When the reaction Ru(C6H6)(chd)* + O* → Ru(cyclo[CCHCHCHCHCH])(chd)* + OH* on Ru(0001) precovered with 5.0 O per nm² (1.59 nm² cell, chd: 1,3-cyclohexadiene) is calculated with harmonic transition-state theory on r2SCAN+rVV10//rev-vdW-DF2 (remark: the same calculation in rev-vdW-DF2 missed its lab check on clean surfaces' barriers; the barrier may be too high, as the path starts above the reactants' lowest state; a lower path, on which other bonds change too, may exist; may be too fast, as any rise to the separated fragments isn't counted), the log10 of the forward rate constant in s⁻¹ (200 °C, per site at unit coverages) is -5.4, the log10 of the forward rate constant in s⁻¹ (300 °C, per site at unit coverages) is -2.2 and the log10 of the forward rate constant in s⁻¹ (400 °C, per site at unit coverages) is 0.1. When the reaction BCl2* → BCl* + Cl* on Mo(110) is calculated with harmonic transition-state theory on r2SCAN+rVV10//rev-vdW-DF2 (remark: the same calculation in rev-vdW-DF2 missed its lab check on barriers), the log10 of the forward rate constant in s⁻¹ (200 °C) is 12.2, the log10 of the forward rate constant in s⁻¹ (300 °C) is 12.3, the log10 of the forward rate constant in s⁻¹ (400 °C) is 12.4 and the log10 of the backward rate constant in s⁻¹ (300 °C, per site at unit coverages) is 1.1.